Calculations on an As substitutional on Bi in a sheet of LaBiO2I2 (site fraction 1/4) with PBEsol (remark: doubtful) yield a valence band maximum below the vacuum level of 6.50 eV. Calculations on the (100) face of ZrO2 (zirconia) [P42/nmc] (7.2 Å thick layer) with HSE06@PBE yield a valence band maximum below the vacuum level of 7.03 eV.